Relaxed structures from a DFT study of cyclo[C(CCH2)CCHCHCH] adsorbed on Co/Si-terminated CoSi2(110)

They can include metastable forms and reference structures, such as a clean host or a free molecule. Learned potentials proposed many of the starting structures, and made any amorphous part.

A slab (C7Co30H5Si60), relaxed in rev-vdW-DF2 with the first 54 atoms held:
102
Lattice="11.3475 0 0 -3.7825 10.6985 0 0 0 25" pbc="T T F"
Co 0 0 6
Si 6.935 0.446 6
Si 9.456 1.337 6
Co 5.043 1.783 6
Si 0.63 2.229 6
Si 3.152 3.12 6
Co -1.261 3.566 6
Si 5.674 4.012 6
Si 8.195 4.904 6
Co 3.783 5.349 6
Si -0.63 5.795 6
Si 1.891 6.687 6
Co -2.522 7.132 6
Si 4.413 7.578 6
Si 6.935 8.47 6
Co 2.522 8.915 6
Si -1.891 9.361 6
Si 0.63 10.253 6
Si 1.261 0.446 7.891
Co 8.195 0.892 7.891
Si 3.783 1.337 7.891
Si 6.304 2.229 7.891
Co 1.891 2.675 7.891
Si 8.826 3.12 7.891
Si 0 4.012 7.891
Co 6.935 4.458 7.891
Si 2.522 4.904 7.891
Si 5.043 5.795 7.891
Co 0.63 6.241 7.891
Si 7.565 6.687 7.891
Si -1.261 7.578 7.891
Co 5.674 8.024 7.891
Si 1.261 8.47 7.891
Si 3.782 9.361 7.891
Co -0.63 9.807 7.891
Si 6.304 10.253 7.891
Co 0 0 9.783
Si 6.935 0.446 9.783
Si 9.456 1.337 9.783
Co 5.043 1.783 9.783
Si 0.63 2.229 9.783
Si 3.152 3.12 9.783
Co -1.261 3.566 9.783
Si 5.674 4.012 9.783
Si 8.195 4.904 9.783
Co 3.783 5.349 9.783
Si -0.63 5.795 9.783
Si 1.891 6.687 9.783
Co -2.522 7.132 9.783
Si 4.413 7.578 9.783
Si 6.935 8.47 9.783
Co 2.522 8.915 9.783
Si -1.891 9.361 9.783
Si 0.63 10.253 9.783
Co 8.21 0.86 11.633
Co 1.892 2.674 11.614
Co 0.657 6.282 11.631
Co -0.672 9.831 11.615
Si 1.21 0.465 11.733
Si 3.793 1.341 11.695
Si 6.288 2.21 11.682
Si 8.857 3.126 11.678
Si 0.007 4.034 11.679
Co 6.945 4.428 11.671
Si 2.514 4.896 11.661
Si 5.055 5.766 11.661
Si 7.573 6.662 11.662
Si -1.25 7.592 11.658
Si 1.268 8.538 11.742
Si 3.735 9.352 11.728
Si 6.341 10.258 11.732
Co 5.665 8.022 11.8
Si 6.976 0.576 13.517
Si 9.398 1.427 13.482
Si 5.604 3.981 13.495
Si 8.273 4.946 13.483
Co 3.743 5.313 13.504
Si -0.591 5.817 13.54
Si 1.887 6.704 13.519
Co -2.48 7.153 13.505
Si -1.885 9.391 13.546
Co 5.039 1.739 13.581
Si 0.723 2.294 13.553
Si 3.136 3.087 13.55
Co -1.214 3.575 13.569
Si 4.357 7.48 13.582
Si 7.011 8.451 13.608
Si 0.477 10.243 13.58
Co -0.031 0.149 13.703
Co 2.461 9.087 13.714
C 4.113 8.652 14.988
C 6.493 9.579 15.047
C 5.107 9.64 15.439
C 7.539 10.313 15.686
C 2.976 8.78 15.854
H -2.88 9.8 15.948
H 2.227 8.01 16.038
H 11.057 0.416 16.385
C 4.527 10.346 16.533
C 3.248 9.851 16.765
H 8.794 0.443 17.097
H 2.564 10.197 17.538

A slab (C7Co30H5Si60), relaxed in rev-vdW-DF2 with the first 54 atoms held:
102
Lattice="11.3475 0 0 -3.7825 10.6985 0 0 0 25" pbc="T T F"
Co 0 0 6
Si 6.935 0.446 6
Si 9.456 1.337 6
Co 5.043 1.783 6
Si 0.63 2.229 6
Si 3.152 3.12 6
Co -1.261 3.566 6
Si 5.674 4.012 6
Si 8.195 4.904 6
Co 3.783 5.349 6
Si -0.63 5.795 6
Si 1.891 6.687 6
Co -2.522 7.132 6
Si 4.413 7.578 6
Si 6.935 8.47 6
Co 2.522 8.915 6
Si -1.891 9.361 6
Si 0.63 10.253 6
Si 1.261 0.446 7.891
Co 8.195 0.892 7.891
Si 3.783 1.337 7.891
Si 6.304 2.229 7.891
Co 1.891 2.675 7.891
Si 8.826 3.12 7.891
Si 0 4.012 7.891
Co 6.935 4.458 7.891
Si 2.522 4.904 7.891
Si 5.043 5.795 7.891
Co 0.63 6.241 7.891
Si 7.565 6.687 7.891
Si -1.261 7.578 7.891
Co 5.674 8.024 7.891
Si 1.261 8.47 7.891
Si 3.782 9.361 7.891
Co -0.63 9.807 7.891
Si 6.304 10.253 7.891
Co 0 0 9.783
Si 6.935 0.446 9.783
Si 9.456 1.337 9.783
Co 5.043 1.783 9.783
Si 0.63 2.229 9.783
Si 3.152 3.12 9.783
Co -1.261 3.566 9.783
Si 5.674 4.012 9.783
Si 8.195 4.904 9.783
Co 3.783 5.349 9.783
Si -0.63 5.795 9.783
Si 1.891 6.687 9.783
Co -2.522 7.132 9.783
Si 4.413 7.578 9.783
Si 6.935 8.47 9.783
Co 2.522 8.915 9.783
Si -1.891 9.361 9.783
Si 0.63 10.253 9.783
Co 1.857 2.696 11.585
Co 6.965 4.463 11.608
Co 0.669 6.255 11.616
Si -1.209 7.598 11.644
Co -0.641 9.857 11.596
Si 1.231 0.467 11.707
Si 3.745 1.394 11.685
Si 6.276 2.277 11.693
Si 8.834 3.132 11.683
Si -0.008 4.04 11.68
Si 2.538 4.898 11.692
Si 5.066 5.762 11.674
Si 7.617 6.666 11.681
Si 1.243 8.499 11.667
Si 3.801 9.329 11.658
Si 6.325 10.235 11.731
Co 8.124 0.862 11.832
Co 5.684 7.995 11.79
Si 9.553 1.414 13.432
Co 4.901 2.097 13.537
Co -1.23 3.599 13.548
Si 8.243 4.929 13.526
Si 1.961 6.639 13.519
Co -2.387 7.135 13.508
Co 2.497 9.005 13.477
Si -1.787 9.366 13.516
Si 0.548 10.392 13.524
Co 0.064 0.067 13.648
Si 0.662 2.265 13.572
Si 2.865 3.11 13.644
Si 5.912 4.152 13.645
Co 3.862 5.176 13.558
Si -0.481 5.826 13.579
Si 7.074 8.376 13.565
Si 6.644 0.626 13.694
Si 4.359 7.457 13.66
C 4.19 8.801 14.982
C 6.649 9.51 14.986
C 5.241 9.771 15.24
C 2.956 9.398 15.431
C 7.025 0.136 15.715
C 8.467 0.246 15.749
C 7.666 10.23 15.662
H 2.108 8.871 15.874
H -2.728 9.753 15.901
H 9.003 1.125 16.11
H 11.16 0.312 16.373
H 6.387 0.736 16.368

A slab (C7Co30H5Si60), relaxed in rev-vdW-DF2 with the first 54 atoms held:
102
Lattice="11.3475 0 0 -3.7825 10.6985 0 0 0 25" pbc="T T F"
Co 0 0 6
Si 6.935 0.446 6
Si 9.456 1.337 6
Co 5.043 1.783 6
Si 0.63 2.229 6
Si 3.152 3.12 6
Co -1.261 3.566 6
Si 5.674 4.012 6
Si 8.195 4.904 6
Co 3.783 5.349 6
Si -0.63 5.795 6
Si 1.891 6.687 6
Co -2.522 7.132 6
Si 4.413 7.578 6
Si 6.935 8.47 6
Co 2.522 8.915 6
Si -1.891 9.361 6
Si 0.63 10.253 6
Si 1.261 0.446 7.891
Co 8.195 0.892 7.891
Si 3.783 1.337 7.891
Si 6.304 2.229 7.891
Co 1.891 2.675 7.891
Si 8.826 3.12 7.891
Si 0 4.012 7.891
Co 6.935 4.458 7.891
Si 2.522 4.904 7.891
Si 5.043 5.795 7.891
Co 0.63 6.241 7.891
Si 7.565 6.687 7.891
Si -1.261 7.578 7.891
Co 5.674 8.024 7.891
Si 1.261 8.47 7.891
Si 3.782 9.361 7.891
Co -0.63 9.807 7.891
Si 6.304 10.253 7.891
Co 0 0 9.783
Si 6.935 0.446 9.783
Si 9.456 1.337 9.783
Co 5.043 1.783 9.783
Si 0.63 2.229 9.783
Si 3.152 3.12 9.783
Co -1.261 3.566 9.783
Si 5.674 4.012 9.783
Si 8.195 4.904 9.783
Co 3.783 5.349 9.783
Si -0.63 5.795 9.783
Si 1.891 6.687 9.783
Co -2.522 7.132 9.783
Si 4.413 7.578 9.783
Si 6.935 8.47 9.783
Co 2.522 8.915 9.783
Si -1.891 9.361 9.783
Si 0.63 10.253 9.783
Si 3.707 1.329 11.637
Co 1.847 2.679 11.601
Co 6.949 4.465 11.592
Co 0.679 6.258 11.611
Co -0.613 9.787 11.604
Si 1.262 0.433 11.686
Co 8.192 0.9 11.734
Si 6.285 2.276 11.667
Si 8.824 3.132 11.711
Si -0.003 4.044 11.678
Si 2.518 4.882 11.677
Si 5.055 5.754 11.656
Si 7.6 6.649 11.674
Si -1.211 7.553 11.652
Si 1.304 8.485 11.747
Si 3.79 9.374 11.717
Co 5.695 8.019 11.765
Si 6.34 10.265 11.761
Si 6.635 0.53 13.412
Si 4.305 7.425 13.416
Co 4.823 1.963 13.462
Co -1.273 3.753 13.535
Co 3.801 5.191 13.534
Co -2.388 6.962 13.52
Si -1.799 9.238 13.496
Co 0.148 0.012 13.618
Si 9.553 1.435 13.6
Si 0.579 2.28 13.591
Si 5.785 4.066 13.553
Si 8.055 4.831 13.619
Si -0.36 5.871 13.647
Si 1.913 6.621 13.608
Si 7.113 8.352 13.569
Si 0.529 10.304 13.569
Si 2.827 3.085 13.681
Co 2.558 8.903 13.667
C 8.653 0.543 15.003
C 6.672 9.497 14.976
C 5.284 9.928 15.189
C 7.201 0.614 15.265
C 4.148 9.09 15.521
C 2.995 9.916 15.597
C 7.681 10.192 15.678
H 6.766 1.461 15.805
H -2.705 9.729 15.907
H 4.218 8.106 15.989
H 2.109 9.677 16.184
H 11.159 0.285 16.371
